HfSiS4 [I41/amd, tetragonal] was studied in r2SCAN, where its density ρ equals 4.467 g/cm^3, its mean distance to the closest neighbouring atom equals 2.201 Å, its length of lattice vector a equals 8.225 Å, its length of lattice vector c equals 7.358 Å and its average distance from the S site to the atoms in its nearest-neighbour shell equals 2.114 Å.
zinc-blende LiI [F-43m, cubic] was studied in PBEsol, where its density ρ equals 3.501 g/cm^3, its mean distance to the closest neighbouring atom equals 2.742 Å, its length of lattice vector a equals 6.332 Å and its smallest separation between any lithium atom and another atom equals 2.742 Å. Experiment gives LiI (B1, Fm-3m) a density of 4.06 g/cm³.
Within PBEsol, Y3ScNi4Bi4 [P-43m, cubic] is found to have a density ρ of 9.011 g/cm^3, a mean distance to the closest neighbouring atom of 2.725 Å, a length of lattice vector a of 6.339 Å, an average bond length from Y to its 4 closest atoms of 2.766 Å and an average bond length from Sc to its 4 closest atoms of 2.683 Å.
RuIrSi2 [P4/mmm, tetragonal] was studied in r2SCAN, where its density ρ equals 11.28 g/cm^3, its mean distance to the closest neighbouring atom equals 2.551 Å, its length of lattice vector a equals 2.992 Å, its length of lattice vector c equals 5.743 Å and its avg. NN distance at the Ir site (8 neighbors) equals 2.569 Å.
Within PBEsol, BAlN2 [R-3m, rhombohedral] is found to have a density ρ of 4.029 g/cm^3, a mean distance to the closest neighbouring atom of 1.861 Å, a length of lattice vector a of 2.676 Å, a length of lattice vector c of 13.12 Å and an avg. NN distance at the B site (6 neighbors) of 1.826 Å.
HfTaC2 [P4/mmm, tetragonal] was studied in PBEsol, where its density ρ equals 13.83 g/cm^3, its mean distance to the closest neighbouring atom equals 2.253 Å, its average bond length from Ta to its 6 closest atoms equals 2.258 Å and its average bond length from Hf to its 6 closest atoms equals 2.258 Å. As measured, Ta0.5Hf0.5C (alloy, rock salt, Fm-3m) has a density of 13.6 g/cm³ (X-ray diffraction).
LiBeSb [P4/nmm, tetragonal] was studied in PBEsol, where its density ρ equals 4.337 g/cm^3, its mean distance to the closest neighbouring atom equals 2.635 Å, its length of lattice vector a equals 4.028 Å, its length of lattice vector c equals 6.500 Å and its avg. NN distance at the Sb site (4 neighbors) equals 2.534 Å.
ordered Na1.25Li0.75Te [P-43m, cubic] was studied in PBEsol, where its density ρ equals 3.133 g/cm^3, its mean distance to the closest neighbouring atom equals 3.005 Å, its length of lattice vector a equals 6.996 Å, its average bond length from Li to its 4 closest atoms equals 3.006 Å and its average bond length from Na to its 4 closest atoms equals 3.045 Å.
AlCu [P63/mmc] was studied in PBEsol, where its density ρ equals 5.018 g/cm^3, its mean distance to the closest neighbouring atom equals 2.478 Å, its length of lattice vector a equals 3.745 Å, its length of lattice vector c equals 4.934 Å and its avg. NN distance at the Al site (6 neighbors) equals 2.489 Å. As measured, AlCu (η, C2/m) has a density of 5.31 g/cm³.
Within PBEsol, delafossite CuAlO2 [R-3m, rhombohedral] is found to have a density ρ of 5.124 g/cm^3, a mean distance to the closest neighbouring atom of 1.869 Å and an average bond length from Al to its 6 closest atoms of 1.908 Å. Measurements on it find a density of 5.104 g/cm³ (rhombohedral, X-ray).
Within PBEsol, AgBiS2 [R-3m, rhombohedral] is found to have a density ρ of 7.449 g/cm^3, a mean distance to the closest neighbouring atom of 2.745 Å, a length of lattice vector a of 3.990 Å, a length of lattice vector c of 18.48 Å and an avg. NN distance at the Ag site (6 neighbors) of 2.717 Å. In the lab, AgBiS2 (R-3m) shows a = 4.07, c = 19.06 Å (β, matildite). In the lab, AgBiS2 (matildite, P-3m1) shows a density of 6.99 g/cm³ (calculated from X-ray cell).
Within PBEsol, tetragonal MgF2 is found to have a density ρ of 3.135 g/cm^3, a mean distance to the closest neighbouring atom of 1.991 Å, a length of lattice vector a of 4.641 Å, a length of lattice vector c of 3.064 Å and an avg. NN distance at the Mg site (6 neighbors) of 1.999 Å. In experiments on MgF2 (P42/mnm), the density is 3.177 g/cm³ (sellaite, X-ray) and a = 4.623, c = 3.052 Å (tetragonal, 298 K).